Computed values

According to r2SCAN+U+rVV10, Fe2OCl4 (C2/m) has a calculated smallest direct gap of 1.97 eV.
According to r2SCAN+rVV10, NaFeSe2 (R3) has a bulk modulus of 19 GPa.